Crystal	Case	Theory	Remark	Pair potential V(r) at r = 0.4 Å [eV]	Pair potential V(r) at r = 0.45 Å [eV]	Pair potential V(r) at r = 0.5 Å [eV]	Pair potential V(r) at r = 0.6 Å [eV]	Pair potential V(r) at r = 0.7 Å [eV]	Pair potential V(r) at r = 0.8 Å [eV]
an isolated pair of neutral Ne and Mn atoms	lowest electronic state found, relative to the separate atoms	scalar-relativistic CCSD(T)	not checked against measurements	1022.6	716.3	512.0	280.3	168.6	109.2